- ordered In0.75Ga0.25As (space group I4/mmm, tetragonal), (001)-plane biaxial strain: +0.8%: r2SCAN mean atomic volume 22.4 Å3/atom
- MnFe2PtNi2 (space group P4mm, tetragonal), (001)-plane biaxial strain: +2%: SCAN+rVV10 (remark: doubtful) magnetic moment 0.00 μ_B/atom
- Pd6NiBi (space group P4/mmm, tetragonal): PBEsol magnetic moment 0.16 μ_B/atom
- orthorhombic perovskite BTO, sheared by +1.8% between the [001] and [010] axes: PBEsol+D3(BJ)-ATM (remark: doubtful) hole effective mass mh* harmonically averaged over directions 1.174 m_0
- ordered GaP0.5Sb0.5 (space group P3m1, trigonal), ordered, space group P3m1, 50% unlike pairs: HSE06 (remark: doubtful: it includes the strain energy of another functional's geometry) configurational energy relative to the ordered P3m1 structure containing 25% unlike pairs 3.362 meV/atom
- CsYbF3 (space group Pm-3m, cubic): HSE06+BSE extinction coefficient k at 193 nm 0.000
- MgZn2InGaO6 (space group Pm, monoclinic), (001)-plane biaxial strain: +1%: r2SCAN electron band mass 0.24 m_0
- Fe4Co3Ni (space group I4/mmm, tetragonal): PBEsol near-Fermi-level density of states (DOS, window half-width ≈ 0.2 eV) 1.067 states/eV per atom, spin polarization near the Fermi level -74.12 %, largest single-site spin moment (m_max) 2.682 Bohr magnetons, magnetocrystalline anisotropy energy (positive for an easy axis) 0.016 meV/atom, K_MCA (> 0 for an easy axis) 0.229 MJ/m³, orbital moment m_orb of the most strongly magnetic element 0.056 Bohr magnetons
- GaInO3 (space group R3m): PBEsol (remark: doubtful) mean high-frequency relative permittivity 5.875, long-wavelength index of refraction (isotropic average) 2.424
- In2ZrSe3 (space group P2_1/m, monoclinic), (010)-plane biaxial strain: -1.2%: LDA computed bandgap 0.00 eV
- BeMg2Te3 (space group Cmc2_1, orthorhombic): PBEsol (remark: without LO-TO splitting) highest Γ-point phonon frequency 450 cm⁻¹
- Fe2PdCo6 (space group C2/m, monoclinic): HISS magnetic moment 2.00 μ_B/atom